Computed values

## clean Ge(100)-p(2×2) surface with asymmetric dimers, surface Ge atom (bonded to 3 Ge, and to F of the adsorbate; 0.5 Å below the adsorbate-free surface's top heavy atom) beside reacted NF3 (split into F2N (on Ge) and F (on Ge)), at a coverage of 0.78/nm²
r²SCAN+rVV10 results
remark: other products may be lower
minimum Ge–Ge bond length: 2.46 Å
d_max(Ge–Ge): 2.51 Å
Ge–F bond length to the adsorbate: 1.75 Å

## an isolated pair of neutral B and Re atoms, lowest electronic state found, relative to the separate atoms
scalar-relativistic ωB97M-V results
remark: not checked against measurements; lacks spin-orbit coupling, which matters here
interaction potential at an internuclear distance of 0.7 Å: 189.5 eV
interaction potential at an internuclear distance of 0.8 Å: 111.5 eV
interaction potential at an internuclear distance of 0.9 Å: 66.63 eV
interaction potential at an internuclear distance of 1 Å: 39.74 eV
interaction potential at an internuclear distance of 1.1 Å: 22.76 eV
interaction potential at an internuclear distance of 1.2 Å: 12.15 eV

## amorphous InGaZnO4 of low density (4.75 g/cm³), O atom (bonded to 2 Ga and 1 Zn; 3.17 Å from the defect) at an O vacancy holding two H (charge +2; as one H on metal and a hydroxyl; the missing O was bonded to 1 In, 1 Ga and 1 Zn; nearest metals Ga at 1.8 Å, In at 2.1 Å, Zn at 2.6 Å, Ga at 3.1 Å and Zn at 3.8 Å)
DFT (r2SCAN) results
remark: not checked against measurements; a learned potential made the glass; without the cell's charged background, about 0.2 eV higher per unit of positive charge; with the core hole its sign may differ
initial-state O 1s binding energy relative to the average for oxygen in the defect-free film: 0.23 eV
O 1s binding energy shift in the initial-state approximation, relative to the same atom without the defect: -0.01 eV

## gas-phase protolysis Ir(acac)(CO)2 + HCOOH → Ir(HCOO)(CO)2 + Hacac, Hacac: acetylacetone (enol), acac: acetylacetonate
transition-state theory with Eckart tunneling on ωB97M-V//ωB97X-D3(BJ) results
remark: this method missed its lab check on rates; a lower saddle may exist
log₁₀[k∞(100 °C)/(cm³ molec⁻¹ s⁻¹)]: -18.9
log₁₀[k∞(200 °C)/(cm³ molec⁻¹ s⁻¹)]: -18.0
log₁₀[k∞(300 °C)/(cm³ molec⁻¹ s⁻¹)]: -17.3
log₁₀[k∞(400 °C)/(cm³ molec⁻¹ s⁻¹)]: -16.9

## gaseous MoCl(CO)5⁺, triplet, cation of: pentacarbonylchloromolybdenum
ωB97M-V//ωB97X-D3(BJ) results
remark: the singlet is spin-contaminated, so the true gap is probably about twice this
S–T gap E_singlet − E_triplet (without ZPVE): 0.24 eV

## gas-phase reaction Zr(NMe2)(OiPr)3 → Zr(NMe2)(OiPr)2 + OiPr
a collision-limit estimate on PBE0-D3(BJ) results
remark: not checked against measurements
upper-limit estimate of log10(k∞ / s⁻¹) at T = 200 °C: -30.8
upper-limit estimate of log10(k∞ / s⁻¹) at T = 300 °C: -21.9
upper-limit estimate of log10(k∞ / s⁻¹) at T = 400 °C: -15.6

## wurtzite ZnO with Cd on 8.33% of the cation sites, stress-free, one quasi-random Zn44Cd4O48 cell
DFT (r2SCAN) results
remark: not checked against measurements
ε⊥^S (static, E ⊥ c): 9.11
εzz (static, z ∥ c) at constant strain: 9.99

## Sc_Ga–O_N complex at the 180° domain wall lying in the (10-10) plane of wurtzite GaN, (10-10) IDB*, defect charge q = +1, sites (0.333, 0.667, 0) and (-0.333, 0.333, 0) referred to the non-polar parent structure, wall area per defect 99 Å²
PBEsol on r²SCAN+rVV10 geometries results
remark: not checked against measurements; uncorrected for its images' field, which can attract the wall
defect–domain-wall binding energy (positive = attractive): 0.271 eV
magnitude of the defect energy difference between the two domains: 0.000 eV

## wurtzite AlN [P63mc], B on Al's site next to a vacancy of Al, charge 0, spin 3/2, about C1 symmetry, nucleus: N with 1 B at 1.59 Å and 2 Al at 1.93 to 1.94 Å, with the most spin
hybrid DFT (HSE06) results
isotropic hyperfine parameter A_iso of ¹⁴N: 9.92 MHz
¹⁴N anisotropic hyperfine constant b (A∥ = a + 2b): 12.3 MHz
¹⁴N quadrupole coupling constant e²qQ/h: 4.42 MHz
ηQ: 0.49
Voronoi spin population of the atom: 0.785 electrons
net s-electron spin within the atom's projector augmented-wave sphere: 0.021 electrons

## a-Ta2O5 (4.7 OH/nm²), reaction O-H* + HfCl4 → O-HfCl3* + HCl at a full inhibitor layer of ethanol (bound by EtOH + OH* → C2H5O* + H2O; 4.7 per nm²), less one molecule per cell,, supercell area 1.27 nm², p_gas = 10 Pa
transition-state theory on ωB97M-V//r²SCAN+rVV10 results
remark: not checked against measurements; one patch of a glass that a learned potential made; the slab has a lower form; with estimated vibrations
log10 of the net turnover frequency in s⁻¹ at 150 °C, neglecting competing reactions: 4.2
log10 of the net turnover frequency in s⁻¹ at 250 °C, neglecting competing reactions: 4.1
log10 of the net turnover frequency in s⁻¹ at 350 °C, neglecting competing reactions: 4.1

## otherwise H-passivated Si(110) surface, reaction Ge2H6(g) → GeH3* + GeH3* (dissociative adsorption) at two bonded surface atoms (bare Ge and bare Ge), A = 1.25 nm² per surface cell
transition-state theory on RPBE//r²SCAN+rVV10 results
remark: r2SCAN+rVV10 missed its lab check on barriers
common logarithm of the barrier-crossing frequency per free site, in s⁻¹, from the gas at 1 Torr and 400 °C: -6.6
common logarithm of the barrier-crossing frequency per free site, in s⁻¹, from the gas at 1 Torr and 600 °C: -4.7
common logarithm of the barrier-crossing frequency per free site, in s⁻¹, from the gas at 1 Torr and 800 °C: -3.4
common logarithm of the barrier-crossing frequency per free site, in s⁻¹, from the gas at 1 Torr and 1000 °C: -2.5

## the aqueous cleavage of the Ge-O bond of GeH3-OH by H2O2 (keeping its O-O bond), 3 further explicit waters, etchant at 1 mol/L, associative path
ωB97M-V/C-PCM//B3LYP-D4 results
remark: this method missed its lab check; the change with temperature is unreliable
log10 of the pseudo-first-order Eyring rate constant per bond in s⁻¹ at 80 °C and 1 mol/L etchant: -2.6

## Mo(110) surface with a 1/2 ML (2×1) oxygen overlayer in threefold sites, O atom (bonded to C, and to 2 Mo of the surface) of intact adsorbed CoCp(CO)2, at a coverage of 0.89/nm²
RPBE ΔSCF on r²SCAN+rVV10 geometries results
remark: its lab check passed, but had no case like this
O 1s binding energy (referenced to the Fermi level, calibrated to one measured line): 531.47 eV

## O⁻ formation from gas-phase CH2FO⁻ by neutral loss of CH2F, parent molecule: fluoromethoxy radical
ωB97M-V//ωB97X-D3(BJ) results
remark: not checked against measurements
dissociation energy at 0 K: 5.41 eV

## tetragonal (P4mm) BaTiO3(001) sandwiched between short-circuited Al(001) electrodes, 17 cation planes thick, ending in TiO2, fcc Al strained to fit the film, abrupt single-domain model
TASK on r²SCAN+rVV10 geometries results
remark: the same calculation in r2SCAN+rVV10 missed its lab check; carriers spilled into the film in r2SCAN+rVV10, so barriers and fields reflect a pinned band edge, not the interface; includes any change in the interface's bonding
ΔΦB for electrons (P away from electrode − P toward electrode): 0.00 eV

## hydroxylated α-cristobalite SiO2(101) (single silanols, 4.9 OH/nm²), Sn atom (in C9H27N3Sn; bonded to 3 N and C, and to O of the surface) of reacted Sn(iPr)(NMe2)3 (turned into C9H27N3Sn (with H2 from the slab, on O)), at a coverage of 0.61/nm²
HSE06 ΔSCF on r²SCAN+rVV10 geometries results
remark: not checked against measurements; other products may be lower
core-level Sn 3d5/2 binding-energy shift (relative to Sn bonded to 3 N and C in gaseous Sn(iPr)(NMe2)3): 1.43 eV